Simulation summary

We ran SevenNet-l3i5 (machine-learned potential) on Nb2PtAl3 [P63/mmc, No. 194] and found that its Voigt–Reuss–Hill shear modulus is 62.50 GPa, its Young's modulus (Voigt–Reuss–Hill average) is 167.1 GPa, its single-crystal elastic constant C11 is 244.4 GPa, its single-crystal elastic constant C12 is 121.6 GPa, its single-crystal elastic constant C13 is 125.8 GPa and its single-crystal elastic constant C33 is 309.0 GPa.
When CdZn4Se4Te [R3m, No. 160] is calculated with PET-OMat-S (machine-learned potential), the Voigt–Reuss–Hill shear modulus is 20.17 GPa, the Young's modulus (Voigt–Reuss–Hill average) is 53.07 GPa, the single-crystal elastic constant C11 is 76.44 GPa, the single-crystal elastic constant C12 is 30.79 GPa, the single-crystal elastic constant C13 is 30.76 GPa and the single-crystal elastic constant C33 is 96.01 GPa.